Calculated properties

amorphous SiO₂ film surface with an areal OH density of 4.1/nm², reaction O-H* + Ru(EtCp)(NC4H4) → O-Ru(EtCp)* + pyrrole (Ru(EtCp)(NC4H4) = (ethylcyclopentadienyl)(pyrrolyl)ruthenium), 1.45 nm² supercell, gas pressure 10 Pa by transition-state theory on r2SCAN+rVV10 (remark: this method missed its lab check on sticking probabilities; a lower path may exist; an upper limit; one patch of a glass that a learned potential made; the slab has a lower form) → base-10 logarithm of the per-site net rate in s⁻¹ at 150 °C, assuming no competing reactions -5.1, base-10 logarithm of the per-site net rate in s⁻¹ at 250 °C, assuming no competing reactions -1.7, base-10 logarithm of the per-site net rate in s⁻¹ at 350 °C, assuming no competing reactions -0.8, base-10 logarithm of the per-site net rate in s⁻¹ at 450 °C, assuming no competing reactions -0.3